Simulation summary

crystal & symmetry & case & theory & remark & result \\
\hline
1T-HfS2 & P-3m1 & Li substituting for Hf, 1 in 9 & r²SCAN & doubtful: the moment doesn't fit the electron count, so bands are partly filled on this k-mesh & net spin moment of the cell 1.888 μB; largest spin moment on one atom 0.200 μB \\
orthorhombic silver selenate & No. 70 & lithium replacing silver (Li_{Ag}), 1 in 8 & HSE & doubtful: it includes the strain energy of another functional's geometry & substitution energy -3.18 eV \\
tetragonal Ni4Mg2C & No. 141 & (001) surface, 5.6 Å film & GGA-PBEsol & - & surface energy 1.56 J/m2 \\
rhombohedral AlCu2PtSc4 & No. 166 & - & GGA-PBEsol & - & bulk modulus 103 GPa \\
tetragonal Rh2MoTi3 & No. 123 & (110) surface, 8.8 Å film & r²SCAN & - & calculated band gap 0.00 eV \\
YPtAg2 & I4/mmm & (100) surface, 4.0 Å film & GGA-PBEsol & - & work function 3.42 eV \\
Ga2PdRu & - & film, in (110) orientation,, about 9 Å thick, with In for the outermost Ga & r²SCAN & - & work function 4.36 eV \\
triclinic Sn2CdZnAs3Sb & No. 1 & - & r²SCAN & - & mean distance from Zn to its 4 nearest neighbours 2.528 Å \\